Computed values

Crystal, Space group, Case, Theory, Remark, Result
first transition state in the aqueous oxidation of the Si-Si bond of Si(SiH3)(OH)2-SiH3 (a cluster model of silicon) by H2O2 with NH3, -, "3 further explicit waters, etchant at 1 mol/L, its parts already together, multistep oxidation; at this point: Si-O forms", ωB97M-V/SMD//B3LYP-D4, -, Si-Si Wiberg bond order (bond to the leaving group) 0.92; intrinsic atomic orbital (IAO) charge on the Si center 1.07 e; partial charge on the leaving silicon from intrinsic atomic orbital analysis 0.32 e; Wiberg bond index of the forming Si–O bond 0.18
Si(111) with one H on each top Si atom, -, "etch step (*Si)GeCl3 + Cl2(g) → *SiCl + GeCl4(g) (Cl2 breaking the last Ge-Si back bond), 1.15 nm^2 surface supercell", r2SCAN+rVV10, -, product-state length of the new Si-Cl bond 2.09 angstrom
the first intermediate in the aqueous cleavage of the Si-N bond of Si(OH)3-NHSiH3 (a cluster model of silicon nitride) by NH3, -, "3 further explicit waters, etchant at 1 mol/L, associative path; at this point: adduct", ωB97M-V/SMD//B3LYP-D4, -, Si(central)–N(leaving) Wiberg index 0.74; intrinsic atomic orbital (IAO) charge on the Si center 1.81 e; partial charge on the leaving nitrogen from intrinsic atomic orbital analysis -1.18 e
ZrCuSi2 (zirconium copper silicide), P4/nmm, at the r2SCAN equilibrium geometry, LAK + Boltzmann transport with a constant mean free path, not checked against measurements, "orbital contribution to the transverse MR ratio (3-axis avg., B·λ = 100 T·nm) 2.2 %; orbital contribution to the transverse MR ratio (3-axis avg., B·λ = 1000 T·nm) 51 %; longitudinal orbital magnetoresistance Δρ/ρ at Bℓ = 100 T nm, averaged over three axes 1.2 %; longitudinal orbital magnetoresistance Δρ/ρ at Bℓ = 1000 T nm, averaged over three axes 18 %"
a-SiO2 with a surface OH coverage of 4.1 per nm², -, "tetrakis(dimethylamido)hafnium adsorbed on a full inhibitor layer of trimethoxy(phenyl)silane (bound by SiPh(OMe)3 + H* → SiC8H11O2* + CH4O; 2.1 per nm²), simulation cell cross-section 1.45 nm²", ωB97M-V//r2SCAN+rVV10, not checked against measurements; one patch of a glass that a learned potential made; the slab has a lower form, molecular adsorption energy (negative if bound) -0.94 eV
"Ru(0001), with a quarter layer of O in hcp hollows (2×2)", -, "C atom (in C10H9Ru; bonded to 2 C and Ru, and to 3 Ru of the surface) of the adsorbed product of the step RuCp2 → C10H9Ru* + H* (RuCp2 dissociates at a C-H bond of a ring), coverage 0.99 per nm²", r2SCAN on r2SCAN+rVV10 geometries, the product may have lower forms, "ground-state Bader charge of C -0.33 e; Bader charge on core-ionised C, counting the hole's positive charge -1.05 e; Bader electron gain ΔN of the adsorbate in response to core ionization (overestimates the transferred charge) 0.79"
reaction TiI4* + AlH3* → AlH3I* + TiI3* on the Al-terminated Al3Ti(110) surface, -, -, RPBE//rev-vdW-DF2, no saddle was found on the path, E_max(proposed path) − ΣE(separately adsorbed reactants) 0.71 eV
a-In–Ga–Zn–O with cation ratio In:Ga:Zn = 1:3:2, -, "O atom (neighbours Ga at 1.85 Å (which has 4 O), Zn at 1.89 Å (4 O), In at 2.16 Å (4 O); 2.81 Å from the defect) at an O vacancy (charge +1; the missing O was bonded to 2 In and 2 Zn; nearest metals In at 2.0 Å, Zn at 2.1 Å, Zn at 2.3 Å, In at 2.8 Å and Zn at 3.2 Å)", LAK on r2SCAN geometries, a learned potential made the glass; this form is never the stable one in HSE06, s contribution to the local spin moment in the PAW sphere 0.012 electrons; p-projected spin density integrated over the atomic PAW sphere 0.059 electrons
gas-phase dissociative ionization e⁻ + Bi(vinyl)3 → Bi(vinyl)2⁺ + C2H3 + 2 e⁻, -, -, CCSD(T)//ωB97X-D3(BJ), not checked against measurements, thermochemical reaction threshold ΔE(0 K) 9.41 eV
clean (110) surface of molybdenum, -, "reaction MoCl5 → MoCl4* + Cl* at a full inhibitor layer of ethanethiol (bound by EtSH → C2H5S* + ½ H2; 5.9 per nm²), less one molecule per cell,, 1.54 nm² surface unit cell, gas-phase pressure of 10 Pa", transition-state theory on rev-vdW-DF2//r2SCAN+rVV10, "not checked against measurements; an unconfirmed saddle; the inhibitors move aside, over an unknown barrier; with estimated vibrations", "Arrhenius Ea of the reaction from the adsorbed state at 400 °C 0.16 eV; log10(k/s⁻¹) from the adsorbed state at 400 °C 12.0; lg(k_rev/s⁻¹), T = 400 °C 11.3; log₁₀ of the forward reaction rate per surface site (s⁻¹) at 400 °C, back reaction ignored 4.1"
ordered InAs0.25P0.75, P-43m, "Ru_i, ordered alloy", HSE, a lower state may be missing; this method missed its lab check on levels, "zero-phonon energy for hole capture at a centre of charge 0 0.75 eV; E_rel (h⁺ capture at q = 0) 0.28 eV; mean phonon energy Eph for capture of a hole by the 0 charge state 15 meV; lower-bound estimate of the Huang–Rhys parameter S for hole trapping in charge state 0 18.4; ΔEb (classical, nonradiative hole capture, q = 0) 0.20 eV; luminescence band maximum for radiative capture of a hole by the defect with charge 0 0.47 eV"
"reaction MoBr4(g) + 4 SiH4(g) → MoSi2(s) + 2 SiBr2(g) + 8 H2(g), per MoBr4 consumed", -, -, ωB97M-V with measured sublimation enthalpies and rev-vdW-DF2's formation energy of the solid, this method missed its lab check, enthalpy of reaction at 298 K -2.22 eV